Simulation summary

We ran vdW-DF on a neutral Se vacancy (next to 1 Ta and 2 W) in a sheet of TaWSe4 (36-atom cell, from the pure elements) (remark: doubtful: it includes the strain energy of another functional's geometry) and found that its defect formation enthalpy ΔH_f is 2.26 eV.